1. monoclinic Bi₂SSeTe (space group Pm, #6): PBE+D3(BJ) ρ_calc 7.545 g/cc, average distance from each atom to its closest neighbor 2.885 Å, lattice parameter a 7.207 Å, unit-cell edge length b 4.174 Å, lattice constant c 9.896 Å, lattice parameter β (conventional cell) 103.9 °